Simulation summary

h-BN (P6_3/mmc), As_i center, growth conditions chosen to minimise the dopant's formation energy, As chemical potential 0 eV referenced to the element by r2SCAN+rVV10 with HSE06 band edges (remark: a lower state may be missing; not checked against measurements) -> formation energy with Fermi level at valence band top (charge +1) 3.56 eV, formation energy with Fermi level at valence band top (charge 0) 5.80 eV, formation energy with Fermi level at valence band top (charge -1) 9.05 eV, formation energy with Fermi level at valence band top (charge -2) 14.08 eV, formation energy with Fermi level in mid gap 5.80 eV
bixbyite In2O3 (Ia-3), Ta on In's site, on the 24d site with 6 O neighbours at a mean 2.19 Å, in the growth that favours it most, with chemical potentials relative to the elements of -3.48 eV for Ta and -0.02 eV for In by r2SCAN with HSE06 band edges (remark: not checked against measurements) -> formation energy with Fermi level at valence band top (charge +2) -5.49 eV, formation energy with Fermi level in mid gap -2.89 eV
4H-SiC, Au_Si center, Wyckoff 2b site with 4 C neighbours, mean distance 1.89 Å, under the most favourable growth conditions, Δμ_Au = 0 eV and Δμ_Si = -0.59 eV relative to the elemental phases by r2SCAN with HSE06 band edges (remark: an unsure finite-size correction; not checked against measurements) -> formation energy with Fermi level at valence band top (charge -3) 12.87 eV
zinc-blende GeSi (F-43m), Li on Ge's site, in the growth that favours it most, with chemical potentials relative to the elements of -0.6 eV for Li and 0 eV for Ge by r2SCAN with HSE06 band edges (remark: not converged with the cell's size; not checked against measurements) -> formation energy with Fermi level at valence band top (charge -1) 4.12 eV, formation energy with Fermi level in mid gap 3.57 eV